When Hf/Rh(111) (single adatom) is calculated with GGA-PBEsol, the closest Rh separation at the energetically most favourable adsorption site is 2.41 angstrom, the height above the topmost atom of the clean surface at the most stable adsorption site is 1.84 angstrom, the atoms-in-molecules (AIM) charge at the lowest-energy site is 1.24 e, the absolute value of the Hirshfeld-projected spin moment on the adatom, most stable site is 0.00 μ_B and the energy of the hcp hollow relative to the fcc hollow is -0.218 eV.